Calculated properties

formula	symmetry	theory	vibrational contribution to the free energy at 50 K [meV per atom]	vibrational contribution to the free energy at 100 K [meV per atom]	vibrational contribution to the free energy at 200 K [meV per atom]	vibrational contribution to the free energy at 298 K [meV per atom]	vibrational contribution to the free energy at 600 K [meV per atom]	vibrational contribution to the free energy at 1000 K [meV per atom]
KGdP2O7·2H2O	P21/c	r2SCAN	137	135	126	110	35	-112
cubic Ag2MoO4	-	r2SCAN	51	46	26	-4	-131	-357
MnSbSe4	P2/m	r2SCAN+rVV10	26	21	-1	-35	-181	-435
barium iron titanium oxide Ba4FeTi2O10	Cmce	r2SCAN+U	57	55	43	22	-78	-266
ZnSiF6	R-3	r2SCAN	68	67	57	41	-45	-213
cesium tungsten sulfide Cs2WS4	Pnma	r2SCAN+rVV10	30	22	-5	-42	-199	-466
CrP4O12	P-1	r2SCAN+U	100	99	92	80	13	-126
barium calcium iron oxide Ba3CaFe2O9	P63/mmc	r2SCAN+U	58	56	44	25	-73	-259
hafnium nickel silicide HfNiSi	Pnma	r2SCAN	42	39	25	2	-112	-322
In7RhGeO8	F-43m	r2SCAN	51	49	36	13	-93	-291
Pb2Cu(OH)4Cl2	P4mm	r2SCAN+rVV10	124	121	107	87	-9	-185
SeO2	P42/mbc	r2SCAN+rVV10	68	65	54	34	-60	-241
barium strontium zinc phosphide BaSrZnP2	Cmc21	r2SCAN+rVV10	29	24	3	-29	-170	-417
Na3VO4·3H2O	R3	r2SCAN	153	151	144	131	62	-75
PrV2O6(IO3)	Pbcm	r2SCAN	70	69	58	40	-49	-223
NH4V(NH3)O(PO4)	P21	r2SCAN+U+rVV10	196	195	190	180	126	16